Simulation summary

Compound & Symmetry & System & Functional & Remark & Result \\
\hline
tetragonal SrPdSi$_{3}$ & No. 107 & (1 0 0) facet, 10.7-Å-thick slab & PBEsol & doubtful & density of states within about 0.2 eV of the Fermi level 0.369 states/eV per atom \\
monoclinic AsP$_{5}$ & No. 8 & - & PET-MAD-S 1.6+D3(BJ) (machine-learned potential) & - & bulk modulus 24 GPa \\
monoclinic InSnI$_{3}$ & No. 12 & - & HSE06 & - & volume 44 Å³ per atom \\
orthorhombic ordered AlP$_{0.625}$Sb$_{0.375}$ & No. 38 & neutral interstitial P (P$_{\mathrm{i}}$), periodic cell with 32 atoms & mTASK & doubtful & calculated widest gap near the Fermi level 1.072 eV \\